First-principles data

HSE06 on r2SCAN geometries run on InGaZnO4 (amorphous, quench rate = 3 K/ps), O atom (bonded to 1 In, 1 Ga and 1 Zn at 1.78 to 2.11 Å), pristine, quenched model 8 (remark: such values missed their lab check; a learned potential made the glass) finished: ¹⁷O quadrupole coupling C_Q (eQV_zz/h) = -4.93 MHz